[r²SCAN+rVV10] Cs2Ce2PuSe6 in C2/m: formation enthalpy = -1.90 eV/atom
[r²SCAN] AuCrS4 in P2/m: formation enthalpy = -0.45 eV/atom
[r²SCAN] CaLaMgIn in F-43m: formation enthalpy = -0.42 eV/atom
[r²SCAN] Sc2TiAl9 in P4/mmm: formation enthalpy = -0.46 eV/atom
[r²SCAN] CeDy2TmN4 in P2/m: formation enthalpy = -1.93 eV/atom
[r²SCAN] CsClF2 in Pnnm: formation enthalpy = -1.84 eV/atom
[r²SCAN+rVV10] Cd2BeBr6 in C2/c: formation enthalpy = -1.01 eV/atom
[r²SCAN] Mg3IrPd2Ga3 in P-62m: formation enthalpy = -0.56 eV/atom
[r²SCAN] WFeIr2 in I4/mmm: formation enthalpy = -0.25 eV/atom
[r²SCAN+U] Ti3O4 in Fmm2: formation enthalpy = -2.93 eV/atom
[r²SCAN] FeIr4CuGa2 in P4/mmm: formation enthalpy = -0.28 eV/atom
[r²SCAN+U] Fe6O7F5 in C2: formation enthalpy = -1.95 eV/atom